Computed values

aluminum telluride (space group R-3m)
functional: rVV10
cell volume per atom: 28.2 Å3/atom

magnesium boron nitride (space group P4/mmm), under uniaxial strain of -1.2% in the [001] direction
functional: PET-OMat-S (machine-learned potential)
energy relative to the unstrained structure: 1.041 meV per atom
uniaxial stress (+ tensile, − compressive): -2.553 GPa